According to r2SCAN meta-GGA, SnCu3 (Pmmn) (D0a, axes ordered b < c < a, [100] tension with all other stress components relaxed to zero) has an elastic strain energy per atom under a tensile strain of 1% of 0.5 meV atom⁻¹, an elastic strain energy per atom under a tensile strain of 2.5% of 2.8 meV atom⁻¹, an elastic strain energy per atom under a tensile strain of 5% of 10.0 meV atom⁻¹, an elastic strain energy per atom under a tensile strain of 7.5% of 19.8 meV atom⁻¹, an elastic strain energy per atom under a tensile strain of 8.8% of 25.4 meV atom⁻¹ and an elastic strain energy per atom under a tensile strain of 10% of 31.5 meV atom⁻¹. At the r2SCAN meta-GGA level, rhenium (P6_3/mmc) (sheared along [2-1-10] on (0001), cell otherwise free to relax) (remark: in r2SCAN the structure is unstable, or nearly so, even before it's strained) shows an elastic strain energy per atom at a shear strain of 14% of 135.4 meV atom⁻¹ and an elastic strain energy per atom at a shear strain of 17.5% of 189.7 meV atom⁻¹. At the r2SCAN meta-GGA level, indium mononitride (P6_3mc) (wurtzite-type, stretched along [10-10] with transverse and shear stresses relaxed to zero) shows an elastic strain energy per atom under a tensile strain of 15% of 162.7 meV atom⁻¹, an elastic strain energy per atom under a tensile strain of 16.2% of 187.9 meV atom⁻¹, an elastic strain energy per atom under a tensile strain of 16.9% of 200.9 meV atom⁻¹ and an elastic strain energy per atom under a tensile strain of 17.2% of 207.4 meV atom⁻¹. According to r2SCAN meta-GGA, ruthenia (P4_2/mnm) (rutile type, shear system (010)[001], other stress components held at zero) (remark: run without spin, though a magnetic state lies lower at the highest stress) has an elastic strain energy per atom at a shear strain of 21% of 171.2 meV atom⁻¹ and an elastic strain energy per atom at a shear strain of 24.5% of 230.0 meV atom⁻¹. At the r2SCAN meta-GGA level, molybdenum hemicarbide (Pbcn) (ζ-Fe2N-type, axis choice a < c < b, pulled along [100] under uniaxial-stress conditions) shows an elastic strain energy per atom under a tensile strain of 1% of 1.3 meV atom⁻¹, an elastic strain energy per atom under a tensile strain of 2.5% of 7.4 meV atom⁻¹, an elastic strain energy per atom under a tensile strain of 5% of 27.2 meV atom⁻¹, an elastic strain energy per atom under a tensile strain of 7.5% of 56.1 meV atom⁻¹, an elastic strain energy per atom under a tensile strain of 10% of 91.6 meV atom⁻¹ and an elastic strain energy per atom under a tensile strain of 12.5% of 131.6 meV atom⁻¹. At the r2SCAN meta-GGA level, GeTe (R3m) (polar rhombohedral structure, in shear on (0001) along [-12-10], other stresses relaxed) shows an elastic strain energy per atom at a shear strain of 1.4% of 0.3 meV atom⁻¹, an elastic strain energy per atom at a shear strain of 3.5% of 1.9 meV atom⁻¹, an elastic strain energy per atom at a shear strain of 4.4% of 2.9 meV atom⁻¹, an elastic strain energy per atom at a shear strain of 5.2% of 4.0 meV atom⁻¹ and an elastic strain energy per atom at a shear strain of 5.7% of 4.6 meV atom⁻¹. According to r2SCAN meta-GGA, titanium trialuminide (I4/mmm) (D0₂₂-type, tensile strain along [110] with all other stress components relaxed) (remark: run without spin, though a magnetic state lies lower at the highest stress) has an elastic strain energy per atom under a tensile strain of 15% of 192.8 meV atom⁻¹, an elastic strain energy per atom under a tensile strain of 17.5% of 241.7 meV atom⁻¹ and an elastic strain energy per atom under a tensile strain of 20% of 289.9 meV atom⁻¹. According to r2SCAN meta-GGA, nickel monoaluminide (Pm-3m) (stretched along [221], otherwise unconstrained) (remark: past the first instability in r2SCAN) has an elastic strain energy per atom under a tensile strain of 25% of 323.0 meV atom⁻¹. According to r2SCAN meta-GGA, a periodically ordered alloy containing 1 Ga_In per 8 In lattice sites in indium monophosphide (F-43m) (charge-neutral In7GaP8 cell with F-43m symmetry, under [111] uniaxial tensile stress, remaining stresses zero) has an elastic strain energy per atom under a tensile strain of 1% of 0.9 meV atom⁻¹, an elastic strain energy per atom under a tensile strain of 2.5% of 5.7 meV atom⁻¹, an elastic strain energy per atom under a tensile strain of 5% of 22.1 meV atom⁻¹, an elastic strain energy per atom under a tensile strain of 7.5% of 48.4 meV atom⁻¹, an elastic strain energy per atom under a tensile strain of 10% of 83.2 meV atom⁻¹ and an elastic strain energy per atom under a tensile strain of 12.5% of 124.5 meV atom⁻¹. At the r2SCAN meta-GGA level, a periodically ordered alloy containing 1 Sb_Mo per 16 Mo lattice sites in molybdenum (Im-3m) (Mo15Sb cell in Pm-3m, no net charge, uniaxial-stress tension in [100], other stress components zero) shows an elastic strain energy per atom under a tensile strain of 13.7% of 204.3 meV atom⁻¹, an elastic strain energy per atom under a tensile strain of 15% of 232.8 meV atom⁻¹ and an elastic strain energy per atom under a tensile strain of 17.5% of 284.4 meV atom⁻¹. At the r2SCAN meta-GGA level, diplatinum silicide (I4/mmm) (stretched along [001], otherwise unconstrained) (remark: past the first instability in r2SCAN) shows an elastic strain energy per atom under a tensile strain of 47.5% of 1043.4 meV atom⁻¹. According to r2SCAN meta-GGA, indium monoarsenide (F-43m) (under uniaxial compression along [111], all other stress components relaxed) (remark: past the first instability in r2SCAN) has an elastic strain energy per atom under a compressive strain of 20% of 317.6 meV atom⁻¹, an elastic strain energy per atom under a compressive strain of 22% of 375.8 meV atom⁻¹, an elastic strain energy per atom under a compressive strain of 24% of 434.6 meV atom⁻¹ and an elastic strain energy per atom under a compressive strain of 26% of 488.6 meV atom⁻¹.